{"formula": "3C-silicon carbide", "case": "(110)-oriented surface, 9.3-Å-thick slab passivated with hydrogen", "xc": "DFT (LDA)", "valence band maximum below the vacuum level [eV]": 5.2}